Pb2HgS2Br2 in C2/m | rev-vdW-DF2 | mean distance from the Br site to its 6 nearest neighbours 3.375 Å